DFT results

## N3O2PSiTh (#14), ion: Cu, by: interstitial, directions: 1
a search for hops corrected in HSE06 (with a learned potential, which alone relaxed some or all structures) results
HSE06-calculated migration energy E_m of Cu_i along the easiest route: 3.27 eV

## CrMoO3 (R-3), ion: Cu, by: interstitial, directions: 1
a search for hops corrected in HSE06 (with a learned potential, which alone relaxed some or all structures) results
HSE06-calculated migration energy E_m of Cu_i along the easiest route: 2.36 eV

## LiCa3ErO5 (C2), ion: Cu, by: interstitial, directions: 1
a search for hops corrected in HSE06 (with a learned potential, which alone relaxed some or all structures) results
remark: here with no correction for the supercell's size
HSE06-calculated migration energy E_m of Cu_i along the easiest route: 2.76 eV

## Al2Ni7O10 (#2), ion: Cu, by: interstitial, directions: 1
a search for hops corrected in HSE06 (with a learned potential, which alone relaxed some or all structures) results
HSE06-calculated migration energy E_m of Cu_i along the easiest route: 5.15 eV

## Cs3K(SO4)Te (P21/m)
HSE06 (on a learned potential's structures, which DFT didn't relax again where its forces were small, with any size correction from that potential's own relaxations, and in HSE06's lattice) results
HSE06-calculated migration energy E_m of Cu_i along the easiest route: 0.29 eV

## trirutile-type MgO6Ta2, ion: Cu, by: interstitial, directions: 1
HSE06 (on a learned potential's structures, which DFT didn't relax again where its forces were small, with any size correction from that potential's own relaxations, and in HSE06's lattice) results
HSE06-calculated migration energy E_m of Cu_i along the easiest route: 0.48 eV

## Al2MgO4 spinel (#227), ion: Cu, by: interstitial, directions: 1
HSE06 (on a learned potential's structures, which DFT didn't relax again where its forces were small, with any size correction from that potential's own relaxations, and in HSE06's lattice) results
remark: here with no correction for the supercell's size
HSE06-calculated migration energy E_m of Cu_i along the easiest route: 0.23 eV

## BaY2O4 (Pnma), ion: Cu, by: interstitial, directions: 1
a search for hops corrected in HSE06 (with a learned potential, which alone relaxed some or all structures) results
HSE06-calculated migration energy E_m of Cu_i along the easiest route: 0.82 eV